Calculated properties

Task: estimate the r2SCAN+rVV10 result for the (2-1-11) face of Zr6N [P-31m, #162].
Answer: E_vac − EF 3.8 eV

Q: What does r2SCAN give for the (001) surface of ErIrP [Pnma]?
A: The E_vac − EF is 3.9 eV.

Task: estimate the r2SCAN result for the (110) surface of ThPt2Zn4 [P42/mnm].
Answer: E_vac − EF 3.9 eV

Task: estimate the r2SCAN result for the (0001) face of CoFe6Ge [R-3m, #166].
Answer: E_vac − EF 4.6 eV

Task: estimate the r2SCAN result for the (100) face of NiHoGe3 [Cmmm, #65] (no spin).
Answer: E_vac − EF 4.3 eV

Q: What does r2SCAN give for the (100) face of Hf8C2O [C2/m, #12]?
A: The E_vac − EF is 3.7 eV.